amorphous ternary oxide containing indium and zinc in a mole ratio of 2 to 1, O atom (bonded to 3 In and 1 Zn; 2.68 Å from the defect) at an O vacancy holding one H (charge -1; as H on metal; the missing O was bonded to 3 In and 1 Zn; nearest metals In at 1.8 Å, In at 2.0 Å, Zn at 2.1 Å, In at 3.2 Å and In at 3.4 Å) by LAK on r²SCAN geometries (remark: such values missed their lab check; a learned potential made the glass; it may ionize in a larger cell; metals trap two of the electrons, and in HSE06 such forms are almost never as stable as charge +1; includes a lasting rearrangement of the glass) → electric quadrupole coupling constant C_Q of the O-17 nucleus -1.30 MHz